First-principles data

When Pb₂TiPoO₆ (space group C2/m, No. 12) is calculated with HSE06, the high-frequency relative permittivity is 6.84, the lowest optical phonon frequency at Γ is -202 cm-1 and the highest Γ-point phonon frequency including LO–TO splitting is 730 cm-1.

We ran HSE06+D3 on SnSbSeSF (space group C2/m, No. 12) and found that its high-frequency relative permittivity is 9.64, its lowest optical phonon frequency at Γ is 22 cm-1, its highest Γ-point phonon frequency including LO–TO splitting is 368 cm-1 and its birefringence in the layer plane is 0.707.

We ran r2SCANh on strontium gallium oxide (SrGa₂O₄) (space group P2₁/m, No. 11) and found that its high-frequency relative permittivity is 3.46, its lowest optical phonon frequency at Γ is 101 cm-1 and its highest Γ-point phonon frequency including LO–TO splitting is 663 cm-1.

We ran r2SCAN on rubidium palladium arsenide (Rb₂PdAs₂) (space group Cmcm, No. 63) and found that its high-frequency relative permittivity is 6.88.